Computed values

With r²SCAN, we obtain for CaZn2Si2 [I4/mmm] a mean interband ε″ (800–2500 nm) of 8.5.
Calculations on Cu2Si2As3P [C2] with r²SCAN yield a mean interband ε″ (800–2500 nm) of 16.
With r²SCAN, we obtain for Mo8TaTi3 [Immm] a mean interband ε″ (800–2500 nm) of 41.
With r²SCAN, we obtain for Mn3YB2 [P6/mmm] a mean interband ε″ (800–2500 nm) of 28.
With r²SCAN, we obtain for Au5Ag3 [Cmmm] a mean interband ε″ (800–2500 nm) of 13.
With r²SCAN, we obtain for Ga2Zr5Si2 [Cmce] a mean interband ε″ (800–2500 nm) of 31.
Calculations on RhCoLa2N [P4/mmm] with r²SCAN yield a mean interband ε″ (800–2500 nm) of 31.
Calculations on RuLaSi2 [P2_1/m] with r²SCAN yield a mean interband ε″ (800–2500 nm) of 22.
With r²SCAN, we obtain for W2Mo3 [I4/mmm] a mean interband ε″ (800–2500 nm) of 20.
Calculations on BaCa2Cu2Ge2 [R-3m] with r²SCAN yield a mean interband ε″ (800–2500 nm) of 6.2.
Calculations on MgY2 [P4/mmm] with r²SCAN yield a mean interband ε″ (800–2500 nm) of 27.
With r²SCAN, we obtain for La5BaS8 [I-4] a mean interband ε″ (800–2500 nm) of 2.0.
Calculations on RhPd3Si4 [Pm] with r²SCAN yield a mean interband ε″ (800–2500 nm) of 16.
With r²SCAN, we obtain for Sr3Mg4In4 [Immm] a mean interband ε″ (800–2500 nm) of 23.
With r²SCAN, we obtain for Ag3Sb [Pmmn] a mean interband ε″ (800–2500 nm) of 37.
Calculations on Ga2NiHf [Cmcm] with r²SCAN yield a mean interband ε″ (800–2500 nm) of 25.